Simulation summary

Mo3AlO6 [R32] was studied in DFT-r2SCAN, where its theoretical Eg^dir equals 1.67 eV.
CoFe2VTa2Sb3 [P3m1] was studied in DFT-r2SCAN (remark: the magnetic order is undecided), where its largest atom-resolved magnetic moment equals 1.52 μB, its net magnetization equals 0.08 T and its absolute DOS spin polarization at EF equals 100 %.
antimony telluride iodide (SbTeI) [C2/m] was studied in r²SCAN+rVV10, where its net magnetization equals 0.0 μ_B/atom.
Within the RPA on the volume (on r²SCAN's orbitals), Si3O5NH [Cm] is found to have a V_RPA of 16.44 A^3/atom.
Within DFT-r2SCAN, Cr16CoBeCd6S32 [R3m] is found to have a formation enthalpy of -1.0 eV per atom.
V4CP2 [Pbam] was studied in DFT-r2SCAN, where its B0 equals 199 GPa.
HfSbPS6 [P-1] was studied in r²SCAN+rVV10, where its atomic volume equals 26 A^3/atom.
Within DFT-r2SCAN, AlFe3Mg11Ag11O3F39 [R3] is found to have a ρ of 4.94 g/cc, a decomposition energy ΔEd (compound minus competing phases) of 32 meV/atom and a cohesive energy per atom of 4.35 eV per atom.
Within r²SCAN+rVV10, a (120)-oriented Cu2AgAsS4 surface [Pmn21] is found to have an E_surf of 0.5 J/m2.
Within r²SCAN+rVV10, LaGeP2 [P1] is found to have an atomic volume of 22 A^3/atom.
Within DFT-r2SCAN, Ir2FeMn3 [Amm2] (remark: the magnetic order is undecided) is found to have a largest atom-resolved magnetic moment of 3.64 μB, a net magnetization of 0.10 T, an absolute DOS spin polarization at EF of 37 % and a magnetic energy difference ΔE = E_other − EFM (lowest-energy other order) of -300.1 meV per magnetic atom.
WZr2Se7 [Pm] was studied in r²SCAN+rVV10, where its ρ equals 6.82 g/cc, its cohesive energy per atom equals 5.03 eV per atom and its density of states at the Fermi energy equals 0.102 per eV per atom.
Within G0W0 from HSE06, NiN2O2F4 [Pnnm] is found to have a smallest same-spin direct gap from G0W0 on top of HSE06 of 3.88 eV, a splitting between majority- and minority-spin conduction band edges in HSE06-based G0W0 of 0.04 eV, a G₀W₀(HSE06) fundamental gap of 3.74 eV and a valence band edge spin splitting (HSE06+G0W0) of 0.78 eV.
Within DFT-PBEsol, Mn4VNb [F-43m] is found to have a formation enthalpy of -0.1 eV per atom.
Within DFT-r2SCAN, ZnMgO2 [Pmc21] is found to have an atomic volume of 12 A^3/atom.
Zn2SiAs4 [I41/amd] was studied in r²SCAN+rVV10, where its theoretical band gap equals 0.0 eV.